Calculated properties

[PBE+D3(BJ)] LiHgB2C2 (P-3m1): cell parameter a = 2.754 Å, c = 9.345 Å, mass per unit volume = 6.847 g/cm³, average nearest-neighbor distance ⟨d_NN⟩ = 1.907 Å, d_min(Hg–first shell) = 2.754 Å, longest Hg–neighbour distance in the first coordination sphere = 2.754 Å